Computed values

Within r2SCAN meta-GGA, a Pb-on-Zr substitution in monoclinic zirconium oxide (P21/c) (M_tot = 1 μ_B at q = -1, M_tot = 0 μ_B at q = -2) (remark: one charge is never the lowest (negative U)) is found to have a mass-weighted displacement ΔQ between the charge states (-1/-2) of 1.64 amu^½ Å and a largest displacement of an atom between the charge states (-1/-2) of 0.14 Å. Within r2SCAN ΔSCF, an O atom (of a hydroxyl; neighbours Zn at 2.06 Å (which has 4 O), Zn at 2.07 Å (4 O), In at 2.18 Å (6 O); H at 0.979 Å; 0.98 Å from the defect) at interstitial H (charge +1; as a hydroxyl; nearest metals Zn at 2.3 Å, Zn at 2.5 Å, Zn at 2.5 Å, Zn at 2.5 Å and In at 2.6 Å) in amorphous indium zinc oxide with an atomic In:Zn ratio of 1:3 (remark: a learned potential made the glass; without the cell's charged background, about 0.2 eV higher per unit of positive charge) is found to have a core-level O 1s binding-energy shift (relative to its element's mean in the defect-free film) of 1.96 eV. A F-on-O substitution paired with a Zr-on-Y substitution in cubic yttrium(III) oxide (charge -1, spin 1/2, on the Y site with 6 O at a mean 2.28 Å, about C1 symmetry, nucleus: Y with 5 O at 2.22 to 2.35 Å and 1 F at 2.31 Å, with the most spin) was studied in HSE06 hybrid DFT (remark: hardly checked against measurements for such a metal; the orbital term is left out, and may be large; the isotropic part lacks core polarization), where its isotropic ⁸⁹Y hyperfine coupling a equals -53.0 MHz and its axial ⁸⁹Y hyperfine coupling b (A∥ = a + 2b) equals -2.93 MHz. Within HISS + transition-state theory with a kT/h prefactor, an O dangling bond, one Si back-bond, near the interface of SiO2 on Si0.5Ge0.5(001) held at the Si lattice parameter (5.3 Å into the amorphous SiO2 from interface 1, total charge 0, reaction: O-H → bare O + H on a nearby anion) (remark: one path at one site in one model; not checked against measurements) is found to have a log10 of the zero-point-corrected forward rate per second (at 125 °C) of -25.0, a log10 of the zero-point-corrected forward rate per second (at 400 °C) of -9.3, a log10 of the zero-point-corrected reverse rate per second (at 125 °C) of 7.5 and a log10 of the zero-point-corrected reverse rate per second (at 400 °C) of 9.9. An O atom (bonded to 4 In; 3.44 Å from the defect) at an O vacancy holding two H (charge +2; as one H on metal and a hydroxyl; the missing O was bonded to 3 In and 1 Ga; nearest metals Ga at 1.8 Å, In at 2.2 Å, In at 2.5 Å, In at 2.8 Å and In at 3.6 Å) in amorphous In-Ga-Zn oxide (In:Ga:Zn = 10:1:1) was studied in HSE06 on r2SCAN geometries (remark: such values missed their lab check; a learned potential made the glass; includes a lasting rearrangement of the glass), where its quadrupole coupling C_Q of ¹⁷O equals -3.33 MHz. the gas-phase reaction EtCpRh(CO)2 + CH3SH → Rh(CH3S)(CO)2 + EtCpH (EtCpH: 1-ethylcyclopentadiene) was studied in ωB97X-D3(BJ), where its activation entropy at 298 K and 1 bar (from separated reactants, singlet path) equals -177.1 J/(mol K) and its zero-point contribution to the activation enthalpy (from separated reactants, singlet path) equals -4.8 kJ/mol. An In atom (with a share of the trapped electrons; neighbours O at 2.10, 2.13, 2.18 and 2.47 Å; H at 2.29 Å; nearest metal In at 3.18 Å; 1.85 Å from the defect) at an O vacancy holding one H (charge -1; as H on metal; the missing O was bonded to 4 In; nearest metals In at 1.9 Å, In at 1.9 Å, In at 2.2 Å, In at 2.7 Å and In at 3.9 Å) in amorphous oxide with a metal composition of In:Ga:Zn = 4:1:1 was studied in HSE06 on r2SCAN geometries (remark: such values missed their lab check, which had only other elements; a learned potential made the glass; it may ionize in a larger cell; metals trap two of the electrons, and in HSE06 such forms are almost never as stable as charge +1), where its quadrupole coupling C_Q of ¹¹⁵In equals 273 MHz and its field-gradient asymmetry η equals 0.05. The etch step H2O2(g) → H2O (near the surface, with no covalent bond to it) + O (on the site's neighbour Si and a further Si), with the surface's Si-Si parted (the first reaction of H2O2 near the Si-Si back bond of (*Si)2(*SiH)SiH; biaxially strained by +2%) on Si(100)-(2×1), with one H on each dimer atom (1.23 nm² cell) was studied in r2SCAN+rVV10, where its zero-point correction to the activation barrier (from the adsorbed state) equals -0.05 eV, its zero-point correction to the transition-state energy (relative to the separated reactants) equals -0.03 eV, its zero-point correction to the adsorption energy before reaction equals 0.03 eV and its zero-point correction to the reaction energy (from the separated reactants to the product) equals 0.05 eV. Within r2SCAN+rVV10, the band of the rock of CH3 bonded to C (mixed with the rock of CH2 bonded to C and N; the highest in wavenumber of 3 such; one mode per cell) at the reacting site after the step O-H* + SiMe3(NEt2) → O-SiMe2(NEt2)* + CH4 on Q³ α-cristobalite SiO2(101) surface (4.9 SiOH nm⁻²) (in-plane cell area of 1.6 nm²) (remark: the product may have lower forms) is found to have a share of the named motion in the band of 41 %. Within LC-ωPBE-D3(BJ)/SMD//B3LYP-D4, the Si–O bond-breaking reaction of SiF3-OSiH3 (SiO2 cluster model) in water with NH2OH as the O-nucleophile (with 3 extra explicit water molecules and 1 M etchant, via an associative route) (remark: this method missed its lab check) is found to have a Gibbs energy barrier at 25 °C (largest rise from the reactants or any minimum reached first) of 38.5 kJ/mol and a log10 of the Eyring rate per bond in s⁻¹ (25 °C, 1 mol/L of etchant) of 6.1. Within ωB97M-V//r2SCAN+rVV10, the reaction Ga(acnac)2* + F* + Hacnac(g) → Ga(acnac)3* + HF(g) (acnac = 4-iminopent-2-en-2-olate) at a top Ga atom (originally bonded to 5 F) on GaF3(01-12) at its fivefold site (2.01 nm² cell) (remark: not checked against measurements; a state may be metastable) is found to have a reaction energy of the ligand's uptake of 0.42 eV. Within r2SCAN+rVV10, the band of the symmetric N-H stretch of NH2 bonded to Si (one mode per cell) at the reacting site before the step N-H* + N-HfCl3* → (N)2HfCl2* + HCl (earlier: HfCl4 binds at N-H and loses Cl as HCl) on β-Si3N4(0001) covered with NH2 (6.0 nm⁻²) and NH (6.0 nm⁻²) (in-plane cell area of 1.5 nm²) (remark: not checked against measurements) is found to have an infrared intensity (per cell, field normal to the surface) of 3.3 km/mol. Within r2SCAN ΔSCF on r2SCAN+rVV10 geometries, a C atom (bonded to H and 2 C, and to 2 Co of the surface; one of 2 alike) of intact adsorbed thiophene on bare Co(0001) (coverage 1.19 per nm²) (remark: not checked against measurements; at best metastable, as a reacted form is lower) is found to have a core-level C 1s binding-energy shift (relative to C bonded to H and 2 C in gaseous thiophene, after adding the adsorbate-free surface's work function) of -0.83 eV, an initial-state part of the C 1s shift (relative to C bonded to H and 2 C in gaseous thiophene, after adding the adsorbate-free surface's work function) of 2.26 eV and a final-state (screening) part of the C 1s shift (relative to C bonded to H and 2 C in gaseous thiophene, after adding the adsorbate-free surface's work function) of -3.09 eV. interstitial hydrogen in amorphous indium tungsten oxide (In:W = 5:1) (sample #6 (165 atoms), Fermi level at the CBM, relative to ½H2) was studied in HSE06 (relaxed in HSE06) (remark: a learned potential made the glass; not checked against measurements), where its formation energy at the most stable site (charge +1) equals -0.98 eV and its formation energy at the most stable site (charge -1, counting only the hydride at -1) equals 0.39 eV. Within DD-PBE0 on HSE06 geometries, a Ba-on-Hf substitution paired with a Zr-on-Hf substitution in monoclinic hafnium dioxide (charge -1, spin 1/2, about C1 symmetry, nucleus: Hf with 7 O at 2.00 to 2.74 Å, 2.74 Å from the atom with the most spin) (remark: this charge is never the stable one; the isotropic part lacks core polarization) is found to have an isotropic ¹⁷⁷Hf hyperfine coupling a of -15.0 MHz and an axial ¹⁷⁷Hf hyperfine coupling b (A∥ = a + 2b) of 0.31 MHz. cyclo[C(CH3)(SiI3)CHCHCHCH] ring on Si-terminated ZrSi2(021) with lattice constants c < a < b was studied in detailed balance with unit sticking on r2SCAN+rVV10//rev-vdW-DF2 (remark: the same calculation in rev-vdW-DF2 missed its lab check on binding energies), where its log10 of the desorption rate constant in s⁻¹ (200 °C) equals 5.3, its log10 of the desorption rate constant in s⁻¹ (300 °C) equals 7.8 and its log10 of the desorption rate constant in s⁻¹ (400 °C) equals 9.5.